DFT results

Within r2SCAN ΔSCF on r2SCAN+rVV10 geometries, a surface Zr atom (bonded to 7 O, and to F of the adsorbate; 1.6 Å below the adsorbate-free surface's top heavy atom) beside reacted SiF4 (split into F3Si (on O and Zr) and F (on Zr)) on pristine (-111) facet of m-ZrO2 (adsorbed at an areal density of 0.75/nm²) (remark: its lab check passed, but had no case like this; other products may be lower; less sure for a transition metal in a compound) is found to have an E_B(Zr 3d5/2) − E_B(substrate Zr 3d5/2) of 0.26 eV, a Zr 3d5/2 core-level shift excluding final-state screening, relative to the same line of the substrate of 0.18 eV and a final-state (screening) contribution to the Zr 3d5/2 binding energy shift from the substrate line of 0.08 eV.

Within PBEsol ΔSCF on r2SCAN+rVV10 geometries, a Zr atom (in C9H17N2O3Zr; bonded to 2 N and 5 C, and to O of the surface) of the adsorbed product of the step O-Zr(C5H5)(NMe2)2* + O3 → O-Zr(C5H5)(NMe2)(NMeCH2-OOOH)* (earlier: ZrCp(NMe2)3 binds at O-H and loses NMe2 as HNMe2) on (101)-oriented α-cristobalite SiO2 with a single-silanol surface concentration of 4.9 × 10¹⁴ cm⁻² (adsorbed at an areal density of 0.61/nm²) (remark: not checked against measurements; the product may have lower forms; less sure for a transition metal in a compound) is found to have a core-level Zr 3d5/2 binding-energy shift (relative to Zr bonded to 3 N and 5 C in gaseous ZrCp(NMe2)3) of 1.31 eV.